First-principles data

An O atom (in a molecule with no bond to the surface; bonded to H and C; accepting an H bond from O, donating an H bond to O) of intact adsorbed acetylacetone (enol) on hydroxylated α-cristobalite SiO2(101) (single silanols, 4.9 OH/nm²) (coverage 0.61 × 10¹⁴ cm⁻²) was studied in r²SCAN on r²SCAN+rVV10 geometries, where its ground-state QTAIM charge of O equals -1.23 e, its atoms-in-molecules (AIM) charge on O with the core vacancy present and its charge counted equals -0.73 e and its screening electrons gained by the adsorbate with the core hole (Bader count, which overstates charge transfer) equals 0.08.